Simulation summary

dissociation of adsorbed WHBr into adsorbed WH and Br on W(110); rev-vdW-DF2; W-Br bond length in the transition state (breaking bond) 2.98 Å; transition-state imaginary-mode wavenumber with immobile slab atoms, sign dropped 34 cm⁻¹; q_Bader(ads) at the TS -0.75 e; E_ZPE(TS) − E_ZPE(IS) -0.02 eV
platinum silicide (space group Pnma, No. 62), F_i; RPBE + defect scattering theory (remark: not checked against measurements; the crystal distorts easily, so it may depend on the cell; a host atom left its site as it relaxed); isotropic average of the dilute-limit defect resistivity per at.% 29.0 μΩ cm per at.%